Simulation summary

MgCo5 (space group P-62m) by r²SCAN (remark: doubtful: it relaxed to a cell whose proportions differ from the given one's by over 8%) => mean atomic volume 12.9 Å3/atom
ScRhPd2 (space group P4/mmm) by SevenNet-0 (machine-learned potential) => mean atomic volume 15.9 Å3/atom